Sn at the Si position (SnSi) in magnesium orthosilicate (P-3m1) (site fraction 1/6) was studied in MS2 (remark: doubtful: it includes the strain energy of another functional's geometry), where its substitution energy E<sub>sub</sub> equals 4.77 eV.
Within GGA-PBEsol, Au substituting for Rh in IrRh3 (Pm-3m) (1 in 24) is found to have a substitution energy E<sub>sub</sub> of 0.87 eV.